formula	symmetry	case	theory	remark	result
face-centered cubic Ir	-	-	r2SCAN + SOC	not checked against measurements	ρλ at constant λ 3.95 ×10⁻¹⁶ Ω m²
HCOO on ethylbenzene-modified Ru(0001) (1.3 ethylbenzene molecules nm⁻²)	-	1.59 nm² cell, PhEt: ethylbenzene	RPBE//rev-vdW-DF2	the same calculation in rev-vdW-DF2 missed its lab check on clean surfaces; the clean surface's cell may differ in width	coverage-induced change in adsorption energy from the clean surface (positive if weaker) 0.01 eV
gas-phase ion-pair process e⁻ + In(SiH₃)₃ → In(SiH₃)₂⁺ + SiH₃⁻ + e⁻	-	-	PBE0-D3(BJ)//ωB97X-D3(BJ)	not checked against measurements	reaction threshold energy from thermochemistry at 0 K 7.27 eV
InGaZnO4	P2/m	Sb on Ga's site, with its cations ordered, in its lowest form at each charge	HSE06	not checked against measurements	CTL (+2/0) referenced to the valence band edge, cell volume changed hydrostatically by -1.5% 2.612 eV; CTL (+2/0) referenced to the valence band edge, cell volume changed hydrostatically by +1.5% 2.603 eV; thermodynamic transition level ε(+2/0) relative to the valence band maximum under -2% biaxial strain in the (001) plane 2.738 eV; thermodynamic transition level ε(+2/0) relative to the valence band maximum under +2% biaxial strain in the (001) plane 2.489 eV; thermodynamic transition level ε(+2/0) relative to the valence band maximum, uniaxial stress along [100] giving -1% strain 2.588 eV; thermodynamic transition level ε(+2/0) relative to the valence band maximum, uniaxial stress along [100] giving +1% strain 2.634 eV
YRuB2	Pnma	r2SCAN structure, axes b < a < c	PBEsol	-	specific Sharvin conductance, (001) plane 0.338 ×10¹⁵ S/m²; specific Sharvin conductance, (100) plane 0.373 ×10¹⁵ S/m²; specific Sharvin conductance, (010) plane 0.386 ×10¹⁵ S/m²; specific Sharvin conductance, (110) plane 0.367 ×10¹⁵ S/m²; specific Sharvin conductance, (101) plane 0.366 ×10¹⁵ S/m²; specific Sharvin conductance, (011) plane 0.373 ×10¹⁵ S/m²
OH-covered wurtzite CoO(0001) (5.7 bridging OH/nm²) as a model for the native oxide on Co	-	tricarbonyl(2,3-dimethylbutadiene)ruthenium adsorbed, cell footprint 1.40 nm², gas pressure set to 10 Pa	transition-state theory on HSE06-D3(BJ)//r2SCAN+rVV10	not checked against measurements	log10 of the equilibrium site occupancy (fraction of sites) by the intact molecule at 250 °C, neglecting reactions -7.1
reaction Mo((CH3)3CN)* → Mo(CH3C(CH2)(CH3)N)* + H* on Mo/N-terminated β-Mo2N(001)	-	-	harmonic transition-state theory on optB88-vdW//rev-vdW-DF2	the same calculation in rev-vdW-DF2 missed its lab check on barriers	log10 kb (s⁻¹ per site, unit coverages) at 300 °C 5.5
gaseous Pd(MeCp)2	-	-	r2SCAN-D4//PBE0-D3(BJ)	a ground state's spin is unsure	energy of the singlet state above the triplet state 0.1 kJ mol⁻¹